Computed values

| Compound | Symmetry | System | Functional | Result |
|---|---|---|---|---|
| Mn2BaAs2 | I4/mmm | Sr replacing Ba, 1-in-5 replacement | PET-OMat-S (machine-learned potential) | ΔE_sub 0.09 eV |
| (11-20)-oriented SnCa2Te3 surface | P-3m1 | film thickness 6.7 Å | TASK | E_vac − E_VBM 3.77 eV |
| (010)-oriented Rh2SrB2 surface | Fddd | film thickness 9.3 Å | r2SCAN | density of states N(E) averaged over approximately E_F ± 0.2 eV 0.420 states/eV per atom |
| (110)-oriented AlPt2Hf2Sb surface | I-42d | film thickness 8.8 Å | vdW-DF-cx | theoretical band gap 0.00 eV |